* alpha-FeP4, O_P defect, crystallographic site 4e at (0.35, 0.11, 0.15), synthesis conditions most favoring the defect: r2SCAN with HSE06 band edges energy of defect formation with the Fermi level at the gap centre 2.18 eV